First-principles data

With isotropic Eliashberg theory in PBEsol, with spin-orbit coupling, we obtain for cubic AcMg (Pm-3m, cubic) a Tc (iso. Eliashberg, w/ SOC) of 0.9 K. Calculations on cubic Ta2WRu (Fm-3m, cubic) with isotropic Eliashberg theory in PBEsol, with spin-orbit coupling yield a Tc (iso. Eliashberg, w/ SOC) of 0.0 K. Calculations on cubic Ti4WIr3 (Im-3m, cubic) with isotropic Eliashberg theory in PBEsol, with spin-orbit coupling yield a Tc (iso. Eliashberg, w/ SOC) of 4.0 K.